First-principles data

We ran HSE06 on Ag4Ge2HgS7 (space group Cc) and found that its calculated minimum direct band gap is 1.73 eV and its calculated band-gap energy (incl. SOC) is 1.65 eV.
When BMn2O4(0 1 1) (space group P21/c) (on: anion) is calculated with r2SCAN+U, the H adsorption energy at an anion site is -2.10 eV.
When KO6SbTe (space group P-6c2) is calculated with r2SCAN+rVV10, the formation energy is -1.54 eV/atom.
When HfMoSi(2 1 0) (space group Pnma) is calculated with r2SCAN, the oxygen adsorption energy calculated with the r²SCAN functional is -2.211 eV.
We ran r2SCAN on Co4Fe5 (space group I4/mmm) (elements: metals) and found that its formation energy of the most stable exchange antisite pair is 0.32 eV.
When LiInF4 (space group Pbcn) is calculated with derived from HSE06, and from the study of self-trapping (r2SCAN, with the carrier's self-interaction removed), with any spin-orbit correction, the calculated bandgap with any SOC correction, minus the depth of the hole polaron level is 2.28 eV.
When Ca2RuO4 (space group Pbca) is calculated with HSE06, the calculated VBM–CBM gap is 0.96 eV.
We ran r2SCAN on Mn2Pd7Sn3 (space group P-3m1) (remark: the magnetic order is undecided) and found that its site magnetic moment (max.) is 4.17 μ_B, its saturation magnetisation μ_0M_s is 0.53 T, its magnitude of the spin polarisation P at the Fermi energy is 5 % and its magnetic energy difference ΔE = E_other − E_FM (lowest-energy other order) is 7 meV per magnetic atom.
When Ge3Te4 (space group R-3m) is calculated with r2SCAN+D4, the interlayer slip barrier per unit area is 1.39 meV/Å^2 and the interlayer sliding barrier (at the harder gap if there are two) is 1.39 meV/Å^2.
We ran r2SCAN+rVV10 on AgGd2Si3 (space group Imm2) and found that its density is 7.00 g/cc, its energy above the convex hull of competing phases is -13 meV/atom, its energy of cohesion is 5.03 eV/atom and its total density of states (TDOS) at E_F is 0.37 per eV per atom.
When HfN2Sc(3 1 -1) (space group C2/m) is calculated with r2SCAN, the workfunction is 1.88 eV.
We ran G0W0 from r2SCAN (with r2SCAN's spin-orbit coupling added) on Si3As4 (space group P-43m) and found that its calculated direct QP gap (G₀W₀+SOC) is 1.14 eV and its calculated offset of the smallest direct gap above the band gap in G0W0 with SOC is 0.02 eV.
We ran optB86b-vdW on Br2ClDy (space group C2/m) (remark: 4f moments left out) and found that its magnetic moment is 0.00 μB/atom.
We ran r2SCAN on Sr5Sn2As6 (space group Pbam) and found that its calculated VBM–CBM gap is 0.39 eV.
When ThCr2Si2-type As2BaRh2 (space group I4/mmm) is calculated with r2SCAN, the G is 42 GPa and the elastic modulus is 107 GPa.
When Al2MgO4 spinel is calculated with r2SCAN+U, the magnetic moment is 0.00 μB/atom.